First-principles data

1. TaWS2Se2 [P3m1, trigonal], neutral selenium monovacancy (next to 3 W), 24-atom supercell: PBE+D3(BJ) average outward breathing displacement of the defect's nearest neighbours -0.057 Å, maximum host-atom displacement 0.069 Å
2. SnGe6Si [P3m1, trigonal], neutral germanium on the silicon site, 32-atom supercell: GGA-PBEsol average outward breathing displacement of the defect's nearest neighbours 0.033 Å, maximum host-atom displacement 0.036 Å